Computed values

* α-cristobalite SiO2(101) with 4.9 single silanols per nm², C atom (in C6H15O6Si; bonded to 2 H, O and C; one of 2 alike) of the adsorbed product of the step O-Si(OEt)3* + O3 → O-Si(OEt)2(OCHMe-OOOH)* (earlier: Si(OEt)4 binds at O-H and loses OEt as EtOH), coverage 0.61 per nm²: r2SCAN+rVV10 (remark: the product may have lower forms) carbon–hydrogen bond length 1.09 Å, carbon–oxygen bond length 1.45 Å, d(C–C) 1.51 Å, z coordinate relative to the highest non-hydrogen atom of the slab without adsorbate 1.9 Å